Computed values

low-density a-InGaZnO4 model with ρ = 4.75 g·cm⁻³, O atom (of a hydroxyl; neighbours Ga at 1.96 Å (which has 4 O), In at 2.20 Å (6 O), In at 2.49 Å (6 O); H at 0.982 Å; 0.98 Å from the defect) at interstitial H (charge +1; as a hydroxyl; nearest metals Zn at 2.4 Å, Ga at 2.5 Å, Ga at 2.6 Å, In at 2.8 Å and In at 3.0 Å), 1 eV smearing, energy calibration from the experimental ZnO peak position / r²SCAN with a full core hole (remark: not checked against measurements; a learned potential made the glass; includes a lasting rearrangement of the glass) / X-ray absorption cross section at the single peak of the oxygen K edge 1.66 Mb
AlN(10-10), with one NH2 on each top Al and one H on each top N, band of the N-H stretch of weakly hydrogen-bonded NH bonded to Al and Hf (one mode per cell) at the reacting site after the step N-H* + Hf(NEtMe)4 → N-Hf(NEtMe)3* + HNEtMe, 0.9 nm² cell / r²SCAN+rVV10 (remark: the product may have lower forms) / ⟨d⟩ of the stretching bonds 1.024 Å / H···N hydrogen-bond length 2.50 Å
bare Si(100), with buckled dimers (p(2×2)), reaction TaCl5 → TaCl4* + Cl* (dissociative adsorption), 1.18 nm² cell / HSE06-D3(BJ)//r²SCAN+rVV10 (remark: its k-points omit Γ, so the gap may be too wide) / theoretical thin-slab band gap including surface states before the reaction 0.80 eV / slab HOMO energy vs. vacuum before reaction -5.50 eV / slab LUMO energy relative to vacuum before the reaction step -4.70 eV
NbAs (I4_1md, tetragonal), freestanding 0.68-nm-thick (112)-oriented thin film, 6 atomic layers thick, inequivalent surfaces, Nb-terminated top covered by an ordered fluorine overlayer at 3.2 atoms nm⁻² / RPBE on rescaled r²SCAN geometries (remark: functionals differ widely on its moments) / maximum magnetic moment per atomic site 0.64 μ_B / min. on-site moment μ_min (negative if antiparallel to μ_max) -0.02 μ_B / Σμ_i over all atoms in the 13-atom cell 2.05 μ_B
Ge, Pt interstitial (Pt(i)), 1 × 10²⁰ neutral defects per cubic centimeter / PBEsol (partly with r²SCAN force constants) + T-matrix and Boltzmann transport (remark: the same calculation in r2SCAN missed its lab check; from a small supercell, whose images affect the defect strongly; the host's gap nearly or wholly closes in this functional; rough, as an atom is too loosely held to be harmonic; sensitive to a small gap between the defect's levels) / kL (T = 300 K, boundary scattering length 20 nm) 5.23 W/(m·K) / kL (T = 300 K, boundary scattering length 100 nm) 8.82 W/(m·K) / kL (T = 300 K, boundary scattering length 1000 nm) 12.7 W/(m·K)
Ti2N (P42/mnm), S trapped at a vacancy of N / r²SCAN+rVV10 on rescaled r²SCAN geometries (remark: not checked against measurements; the lowest interstitial has a host atom off its site, which may take a high barrier to reach; in the undisturbed crystal it would dissolve less, bind to vacancies more strongly and perhaps move faster) / log10 of the vacancy concentration per host atom required to trap 50% of the S at 100 °C -25.7 / log10 of the vacancy concentration per host atom required to trap 50% of the S at 400 °C -14.0 / log10 of the vacancy concentration per host atom required to trap 50% of the S at 800 °C -8.6
the reaction Ir(hfac)(CO)2(g) + 15/2 N2O(g) → Ir(s) + 5/2 CF2O(g) + 9/2 CO2(g) + 15/2 N2(g) + HF(g), hfac: hexafluoroacetylacetonate / CCSD(T) with measured sublimation enthalpies / 298 K reaction enthalpy -23.80 eV
H-elimination step cyclo[C(CH2CH3)(SiH3)CHCHCHCH]* → cyclo[C(CH2CH3)(SiH2)CHCHCHCH]* + H* on a CoSi2(110) slab with Co/Si termination / harmonic transition-state theory on RPBE//rev-vdW-DF2 (remark: the barrier may be too low, as DFT didn't follow the whole path; it probably has a faster way to split) / lg(k_fwd/s⁻¹) at 200 °C -2.6 / lg(k_fwd/s⁻¹) at 300 °C 0.0 / lg(k_fwd/s⁻¹) at 400 °C 1.7 / log10 of the reverse rate constant in s⁻¹ at 300 °C, per site at unit coverages -3.0 / log10 of the reaction probability per incident gas molecule at 300 °C -17.5
otherwise clean InP(001)-2×4 with mixed dimers, reaction H2(g) + Cl* → H* + HCl(g) (exchange with a surface group; the molecule's H atom bonds to the surface group's Cl atom, and the rest of the molecule stays on the surface) at a surface In atom, a neighbouring P bears H, 2.77 nm² cell / HSE06-D3(BJ)//r²SCAN+rVV10 (remark: not checked against measurements) / barrier height referenced to the adsorbed state 1.43 eV / ΔETS with reactants at infinite separation as reference 1.33 eV / Eb,rev referenced to the adsorbed products 0.43 eV / energetic span of the reaction path, desorption included (largest rise from any state to a later one) 1.43 eV
interstitial Y atom in organosilicate glass (SiCOH) with a single methyl group per Si, in the +2 charge state, mean over the most stable site of each cell / r2SCAN meta-GGA (remark: this method missed its lab check; the glass is a bond-switching model) / shortest Y–X distance (X = any atom) 2.32 Å
GaSb (F-43m, cubic), sheared along [001] on (110), cell otherwise free to relax / HSE06 on r²SCAN geometries (remark: on a coarse k-mesh that may miss the band edges) / bandgap at the r2SCAN peak stress 0.00 eV
AlOs (Pm-3m, cubic), freestanding 3.15-nm-thick (100)-oriented thin film, 21-layer slab, Al-terminated on both sides / r2SCAN meta-GGA / density of states at the Fermi level 0.568 states/(eV atom)
perovskite BaZrO3 with 1 Zn and 2 Nb both substituting for Zr per 8 formula units, zero-stress geometry in P4/m, lowest-energy atomic arrangement found, axes chosen so that apc ≤ bpc ≤ cpc / PBEsol on r²SCAN+rVV10 geometries (remark: this method missed its lab check; its symmetry isn't settled) / electronic dielectric constant along a 5.09 / relative permittivity at optical frequencies for E ∥ b 5.08 / optical permittivity ε∞ along c 5.08
one iridium atom incorporated on the nickel sublattice of NiAl at 1.4 Å below the aluminum-terminated (100) face / rev-vdW-DF2 / z(Ir) − z(top atoms of clean surface) -1.09 Å / Ir displacement from the ideal lattice site 0.26 Å / shortest Ir–Al distance 2.49 Å / shortest Ir–Ni distance 2.87 Å / Bader charge of the iridium atom -3.18 e / largest atomic displacement in the host lattice 0.19 Å
Al0.25Ga0.75N with Si3N4 films on its polar faces, N vacancy (charge -1; 1.2 Å into the amorphous Si3N4 from the interface at the metal face (0001) of Al0.25Ga0.75N; nearest its centre are Si at 1.1 Å, Ga at 1.8 Å and Si at 1.9 Å) in a stack / PBEsol on HSE06 geometries (remark: atoms' shifts narrowly missed their lab check; one small model of the interface) / initial-state Si 2p binding energy shift due to the defect, for a single atom 1.1 Å from the defect centre -0.78 eV / initial-state Ga 2p binding energy shift due to the defect, for a single atom 1.8 Å from the defect centre -0.13 eV / initial-state Si 2p binding energy shift due to the defect, for a single atom 1.9 Å from the defect centre -0.76 eV / initial-state N 1s binding energy shift due to the defect, for a single atom 2.5 Å from the defect centre 0.23 eV / initial-state N 1s binding energy shift due to the defect, for a single atom 2.6 Å from the defect centre -0.03 eV / defect-induced N 1s core-level binding energy shift (initial-state approximation, single atom at 2.9 Å from the defect centre, lower-valued of 2 groups there) -0.32 eV
pristine (110) facet of Ta, ordered monolayer of the alkyne C6H10 (R-C≡CH → RCC* + ½ H2, R = butyl), coverage 5.21 molecules nm⁻², 2 per surface cell / optB88-vdW on rev-vdW-DF2 geometries (remark: not checked against measurements) / reaction energy per molecule relative to the uncoated surface and gas-phase molecules (negative = favorable) -4.00 eV
fluorinated monoclinic HfO2(-111) surface at a F coverage of 18.3 nm⁻², ligand transfer F* + Al(CH3)3 → CH3* + AlF(CH3)2, which hands CH3 to a top Hf atom (originally bonded to 5 F and 3 O; already with 1 CH3 in place of as many F), cell area 1.31 nm² / ωB97M-V//r²SCAN+rVV10 (remark: not checked against measurements; a surface atom is also pulled from its site; the starting surface has a lower form; the surface is metastable, as it has a lower form) / reaction energy from the separated reactants to the adsorbed products, before desorption -1.44 eV
C (Fd-3m, cubic), substitutional Se atom (Se(C)), charge -1, spin 1/2, about Cs symmetry, nucleus: C with 4 C at 1.53 to 1.57 Å, 3.07 Å from the atom with the most spin, mean of 2 alike / DD-PBE0 on HSE06 geometries (remark: this charge is never the stable one; probably depends on the cell's size) / ¹³C isotropic hyperfine parameter a_iso 31.8 MHz / b(¹³C) (where A∥ = a + 2b) 0.82 MHz / Voronoi spin population of the atom 0.010 electrons
the aqueous cleavage of the Si-O bond of Si(OH)3-OAs(OH)2 (a cluster model of arsenic-doped oxide) by F⁻ with NH4⁺, 3 further explicit waters, etchant at 1 mol/L, its parts already together, associative path / LC-ωPBE-D3(BJ)/SMD//B3LYP-D4 (remark: this method missed its lab check; the change with temperature is unreliable) / log10 of the reaction rate per bond in 1/s from the Eyring equation at 80 °C with the preassociated etchant complex at 1 M 3.5
silicon-rich a-SiN:H ([H] = 13 at.%, cell composition Si52N56H16), one Ar atom, at one cell's bottleneck, in a ring of 6 Si and 4 N atoms, centred 1.06 Å from the nearest atom of the undisturbed glass, closest contact Ar to H 2.13 Å / r²SCAN+rVV10 (remark: not checked against measurements; the glass is a bond-switching model) / permeation activation energy EP (maximum along the most favorable pathway through the glass, measured from the free gas) 5.41 eV / diffusion barrier (highest point on the lowest-barrier path through the glass, relative to the lowest-energy site) 5.09 eV / zero-point contribution to the permeation barrier 0.04 eV
a single Cr adatom at a close-packed step of Ag(100) / DFT (PBEsol) (remark: the same calculation in r2SCAN+rVV10 missed its lab check on metal adatoms) / E_ads(step foot) relative to the gas-phase atom (negative = exothermic) -2.726 eV
reaction of HCl with ScCl2(H2O)–NHSc(OH)2(H2O) (model compound for ScN) that cleaves the Sc–N linkage in aqueous solution, 3 more waters included explicitly, 1 mol dm⁻³ etchant with its components already associated, metal first takes up the new ligand / ωB97M-V/SMD//B3LYP-D4 (remark: this method missed its lab check; the change with temperature is unreliable; the metal has fewer neighbors than in many solids, so may react far more easily than its film; the metal may hold too few waters; ωB97M-V's barriers on metals are below measured ones; forms with a further bridge, which can be much lower, were left out) / Gibbs free energy barrier at 80 °C (largest rise from the reactants or any preceding minimum) 72.3 kJ/mol / log10 of the reaction rate per bond in 1/s from the Eyring equation at 80 °C with the preassociated etchant complex at 1 M 2.2
SiC (P6_3mc, hexagonal), He_i at the 30° Si-core Shockley partial in the basal plane, 4H polytype, Burgers vector 1/3⟨1-100⟩, line along ⟨11-20⟩, glide plane (0001), core structure: glide set, with its core atoms paired along the line, one defect per 12.3 Å of line / r2SCAN meta-GGA (remark: this method missed its lab check in Si) / defect–dislocation interaction energy, attraction counted as positive, Fermi energy 0.44 eV above the valence band edge 0.63 eV / defect–dislocation interaction energy, attraction counted as positive, Fermi energy 2.44 eV above the valence band edge 0.63 eV
a free-standing (001) film of 8 cation layers cut from tetragonal (P42/nmc) Hf0.5Zr0.5O2, indexed on a 3.6 × 3.6 × 5.2 Å cell, Hf and Zr in alternate planes, with 2 H2O taken up on each face per 26 Å² cell / r²SCAN+rVV10 (remark: not checked against measurements; it may have no barrier to the lower form; sensitive to the arrangement of H; only metastable) / avg. cation Bader charge, cation layer no. 7 from higher-vacuum-level surface 2.68 e / avg. cation Bader charge, cation layer no. 8 from higher-vacuum-level surface 2.67 e
wurtzite ZnO (P63mc), Te on O's site, net spin 0 μB at charge +2 and 1 μB at charge +1 / HSE06 + one-dimensional multiphonon theory (remark: a lower electronic state was found; one vibration describes it poorly; such values missed their lab check badly, and real capture can be far faster) / σp (direct multiphonon, 300 K, q = +1) 3.6e-22 cm² / σp (direct multiphonon, 450 K, q = +1) 1.7e-20 cm² / hole capture coefficient Cp at room temperature by direct multiphonon capture, initial charge state +1 3.2e-15 cm³/s / activation energy of the hole capture cross section near 300 K for charge state +1 0.29 eV
inverse spinel SnZn2O4 (P4_122, tetragonal), Zr on the Zn site (Zr(Zn)), Wyckoff 4a site, 6-fold coordinated by O, mean neighbour distance 2.13 Å / DD-RSH-CAM / nearest-neighbour Zr–O distance, charge state +2 2.01 Å / distance of the Zr atom from the lattice site, charge +2 0.06 Å
amorphous ZrO2, reaction Zr-O + H2S → Zr-SH + H-O of one molecule with one Zr-O bond, at one 2.23 Å bond picked for a low transition state, with the attacked Zr bonded to 6 O, and the leaving O to 4 Zr at angles of 96°, 100° and 121° to the bond / PBE0-D3(BJ) on r²SCAN+rVV10 geometries (remark: a learned potential made the glass; the attacked bond doesn't fully break) / theoretical Γ-point band gap of the cell at the transition state 5.50 eV / theoretical Γ–Γ gap of the periodic cell in the product configuration 5.43 eV
HfO2/Si(001), Si atom (bonded to 3 Si at 2.31 to 2.36 Å and 1 Sb at 2.62 Å; bonded to the added Sb; 2.0 Å into the Si from the interface) at a Si dangling bond (backed by two Si and one O) with Sb in place of the Si (charge 0; 0.1 Å into the Si from the interface) in a stack / r²SCAN ΔSCF on HSE06 geometries (remark: atoms' shifts narrowly missed their lab check; one small model of the interface; the frozen core made Si's shifts 12% too large in test molecules) / binding-energy shift of the Si 2p photoemission line from its mean position in the defect-free Si interior -0.02 eV
third transition state in the aqueous oxidation of the Si-Si bond of SiF3-SiH2F (a cluster model of silicon) by H2O2, 3 further explicit waters, etchant at 1 mol/L, multistep oxidation; at this point: 2 Si-O bonds form, Si-Si breaks, O-O breaks and H transfer / B3LYP-D4/C-PCM / distance between the central Si and the leaving Si 2.498 Å / magnitude of the imaginary frequency ν‡ 370 cm-1 / length of the partially formed Si-O bond 2.356 Å / entering group–reaction centre–leaving group angle 41 °
amorphous InGaZnO_x (In/Ga/Zn molar ratio 2/1/2), O atom (bonded to 2 Ga and 1 Zn; 3.17 Å from the defect) at interstitial H (charge -1; as H on metal; nearest metals Zn at 1.7 Å, Ga at 2.0 Å, Zn at 2.0 Å, Ga at 3.1 Å and Zn at 3.2 Å) / r2SCAN meta-GGA (remark: not checked against measurements; a learned potential made the glass; usually not the lowest form at this charge; without the cell's charged background, about 0.2 eV higher per unit of positive charge; with the core hole its sign may differ) / initial-state O 1s core-level shift (CLS) from the mean O binding energy in the defect-free film -0.09 eV / change in the atom's initial-state O 1s binding energy on introducing the defect 0.04 eV
the reaction CH3CHCHC* → CH3CCHC* + H* on Al-terminated Ni2Al3(10-11) / RPBE//rev-vdW-DF2 / intrinsic activation energy of the surface step, from the adsorbed reactant 1.17 eV
substitutional potassium on an niobium site in a-Ni60Nb40, mean across local environments, one per site / PBEsol on r²SCAN geometries (remark: not checked against measurements; a learned potential made the glass; only 2 sites gave a value) / formation energy of the substitutional atom, bulk K and Nb references 4.39 eV